Calculations on B4O5S in P-1 with r2SCAN+rVV10 yield a magnetic moment of 0.00 μB per atom.

With r²SCAN, we obtain for Zn2Au4MnMg in R-3m, #166 a magnetic moment of 0.00 μB per atom.